First-principles data

| Compound | Case | Functional | Remark | Result |
|---|---|---|---|---|
| Sc-doped GaAs (F-43m, 6.25% of Ga sites substituted, 1.4×10²¹ cm⁻³) | periodically repeated neutral dopants, lattice constants fixed at the undoped r2SCAN values, no SOC | TASK on r2SCAN geometries | not checked against measurements | L-valley offset from the conduction band edge in the undoped material 0.340 eV; change from undoped to doped in the band-edge-referenced energy of the L conduction valley -0.095 eV |
| GaP (space group F-43m) doped with 7.7×10²⁰ cm⁻³ Mg occupying 3.12% of the Ga sublattice | periodically repeated neutral dopants, lattice constants fixed at the undoped r2SCAN values, no SOC | HSE06 on r2SCAN geometries | not checked against measurements | L-valley offset from the conduction band edge in the undoped material 0.240 eV; change from undoped to doped in the band-edge-referenced energy of the L conduction valley -0.007 eV; Γ-valley energy relative to the conduction band minimum in the undoped host 0.508 eV; doping-induced shift of the Γ valley relative to the conduction band edge 0.023 eV |
| Ge-doped GaSb (F-43m, 6.25% of Sb sites substituted, 1.1×10²¹ cm⁻³) | neutral dopants in a periodic supercell, lattice constants fixed at the undoped r2SCAN+rVV10 values, without SOC | DFT-r2SCAN | not checked against measurements | L-valley offset from the conduction band edge in the undoped material 0.195 eV; change from undoped to doped in the band-edge-referenced energy of the L conduction valley 0.024 eV; energy of the conduction-band valley 0.81 of the way from the zone centre to X in the undoped crystal, measured from the conduction-band edge 0.559 eV; doping-induced change in the Δ-valley energy (k = 0.81 ΓX) relative to the conduction band edge 0.037 eV |
| S-doped GaP (F-43m, 6.25% of P sites substituted, 1.5×10²¹ cm⁻³) | periodically repeated neutral dopants, lattice constants fixed at the undoped r2SCAN values, no SOC | LAK on r2SCAN geometries | not checked against measurements | L-valley offset from the conduction band edge in the undoped material 0.234 eV; change from undoped to doped in the band-edge-referenced energy of the L conduction valley -0.021 eV; Γ-valley energy relative to the conduction band minimum in the undoped host 0.657 eV; doping-induced shift of the Γ valley relative to the conduction band edge -0.137 eV |
| Si-doped AlSb (F-43m, 6.25% of Sb sites substituted, 1.1×10²¹ cm⁻³) | neutral dopants in a periodic supercell, lattice constants fixed at the undoped r2SCAN+rVV10 values, without SOC | DFT-r2SCAN | not checked against measurements | L-valley offset from the conduction band edge in the undoped material 0.229 eV; change from undoped to doped in the band-edge-referenced energy of the L conduction valley 0.001 eV; Γ-valley energy relative to the conduction band minimum in the undoped host 0.626 eV; doping-induced shift of the Γ valley relative to the conduction band edge -0.004 eV |